First-principles data

compound & space group & method & remark & result \\
\hline
SrMnNiGe$_{2}$ & I-4m2, no. 119 & r2SCAN & - & magnetic moment 0.68 μB/atom \\
Mg3Rh3Sb & R-3m & r2SCAN & - & electronic density of states N(E$_{F}$) with SO coupling 0.45 per eV per atom \\
Ta4MnFe3 & P4/mmm & r2SCAN & - & mean Bader basin volume V$_{Bader}$ of Ta 14.6 Å³; mean Bader basin volume V$_{Bader}$ of Mn 13.8 Å³; mean Bader basin volume V$_{Bader}$ of Fe 14.0 Å³ \\
Ca$_{2}$CoRu$_{3}$Ge$_{4}$ & P-4m2, no. 115 & r2SCAN & - & elastic stiffness C11 187 GPa; elastic stiffness C12 64.3 GPa; elastic stiffness C13 80.0 GPa; elastic stiffness C33 146 GPa; elastic stiffness C44 54.2 GPa; elastic stiffness C66 73.7 GPa \\
MgAuGa$_{5}$ & P4/mmm, no. 123 & r2SCAN & - & hyperbolic bandwidth 0.00 eV; average interband ε₂ between 800 and 2500 nm 73 \\
Y$_{2}$MnRh$_{3}$Ge$_{4}$ & P-4m2, no. 115 & r2SCAN & - & minimum rhodium–germanium bond distance d$_{min}$ 2.42 Å; minimum manganese–germanium bond distance d$_{min}$ 2.53 Å; minimum yttrium–germanium bond distance d$_{min}$ 3.16 Å \\
RbP$_{15}$ & P-1, no. 2 & r²SCAN+rVV10 & - & shortest P–P bond length 2.14 Å; minimum rubidium–phosphorus bond distance d$_{min}$ 3.43 Å \\
Nb3Mo3B4 & Amm2 & r2SCAN & - & ω$_{p}$ 4.16 eV; r.m.s. Fermi speed 4.80 ×10⁵ m/s; ρλ 14.2 ×10⁻¹⁶ Ω m²; lowest free-carrier plasma energy 3.83 eV; largest principal value of ω$_{p}$ 4.48 eV; best-axis ρλ 12.4 ×10⁻¹⁶ Ω m² \\
Y$_{3}$Mg$_{3}$IrCuGa & P-6, no. 174 & r2SCAN & - & incompressibility 70 GPa \\
La$_{4}$SbTeS$_{2}$ & Imma, no. 74 & r²SCAN+rVV10 & - & ω$_{p}$ 2.63 eV; r.m.s. Fermi speed 4.02 ×10⁵ m/s; ρλ 31.3 ×10⁻¹⁶ Ω m²; lowest free-carrier plasma energy 2.37 eV; largest principal value of ω$_{p}$ 2.96 eV; best-axis ρλ 24.8 ×10⁻¹⁶ Ω m² \\
AcMgOsO6 & P312 & r2SCAN & - & E above hull 9 meV atom⁻¹; cohesive energy E$_{c}$ 5.64 eV per atom; density 7.13 g/cc; ΔE$_{f}$ with SOC -2.263 eV per atom \\
NaYTe$_{4}$O$_{10}$ & P4$_{2}$/nbc, no. 133 & r2SCAN & - & ΔE$_{f}$ -1.69 eV per atom \\
Ni8Zn & I4/mmm & r2SCAN & metallic, and in good metals electrons carry most of the heat & bulk-to-shear modulus ratio 2.17; v$_{l}$ 6.03 km s⁻¹; shear-wave speed c$_{s}$ 3.22 km s⁻¹; average speed of sound 3.60 km s⁻¹; θ$_{Debye}$ 486 K; theoretical minimum κ$_{L}$ 1.4 W m⁻¹ K⁻¹ \\
Cs2ZnCl4 & Pnma & r²SCAN+rVV10 & - & principal component of the electric field gradient at the zinc site 0.78 ×10²¹ V/m²; Zn-site field-gradient asymmetry parameter 0.11; abs(C$_{Q}$) for Zn 2.30 MHz; highest Zn NQR frequency 0.688 MHz \\
Y4MgAg2Zn & R-3m & r2SCAN & - & principal component of the electric field gradient at the magnesium site -0.59 ×10²¹ V/m²; Mg-site field-gradient asymmetry parameter 0.00; abs(C$_{Q}$) for Mg 2.84 MHz; highest Mg NQR frequency 0.853 MHz; principal component of the electric field gradient at the zinc site 2.05 ×10²¹ V/m²; Zn-site field-gradient asymmetry parameter 0.00 \\
Y5Sb4Se & Immm & r²SCAN+rVV10 & - & electron occupation of the 4p subshell per selenium atom 4.7; barycentre of the filled part of the Se 4p band referenced to the Fermi energy -4.65 eV \\
C$_{7}$H$_{9}$ClN$_{4}$O$_{2}$ & P-1, no. 2 & r²SCAN+rVV10 & - & mean Bader charge on carbon atoms 0.59 e; mean Bader charge on hydrogen atoms 0.06 e; mean Bader charge on oxygen atoms -0.50 e; mean Bader charge on nitrogen atoms -0.87 e; mean Bader charge on chlorine atoms -0.16 e \\
TiIrPdGa & I-4m2, no. 119 & r2SCAN & - & L* (CIELAB colour) 77; a* value 1; color parameter b* -4; C*$_{ab}$ 4 \\
Ag2HgI4 & P-42m & r²SCAN+rVV10 & - & ΔE$_{f}$ -0.29 eV per atom \\
TlSmW$_{2}$O$_{8}$ & C2/c, no. 15 & GW (G0W0@r²SCAN) & 4f levels left out & computed band gap 5.26 eV \\
Cu$_{3}$Sn & R-3m, no. 166 & r2SCAN & - & electron occupation of the 3d subshell per copper atom 9.8; barycentre of the filled part of the Cu 3d band referenced to the Fermi energy -3.04 eV; electron occupation of the 5s subshell per tin atom 1.6; barycentre of the filled part of the Sn 5s band referenced to the Fermi energy -7.01 eV; electron occupation of the 5p subshell per tin atom 2.9; barycentre of the filled part of the Sn 5p band referenced to the Fermi energy -3.92 eV \\
Y$_{5}$P$_{4}$S & I4/m, no. 87 & r2SCAN & - & D(E$_{F}$) 0.18 per eV per atom \\
NaYTeS & R3m, no. 160 & r²SCAN+rVV10 & - & principal component of the electric field gradient at the sodium site -0.054 ×10²¹ V/m²; Na-site field-gradient asymmetry parameter 0.00; abs(C$_{Q}$) for Na 0.135 MHz; highest Na NQR frequency 0.068 MHz; principal component of the electric field gradient at the yttrium site 1.20 ×10²¹ V/m²; Y-site field-gradient asymmetry parameter 0.00 \\
Hf2MnAu & P4/mmm & r2SCAN & - & C$_{abs}$/V of a small sphere in water (400–700 nm) 20 μm²/μm³; C$_{abs}$/V of a small sphere in water (700–1350 nm) 5.5 μm²/μm³ \\